Simulation summary

AlGaBAs$_{3}$ (Cm), (010) facet, 3.8 Å film; DFT-HSE06; computed minimum direct band gap: 2.424 eV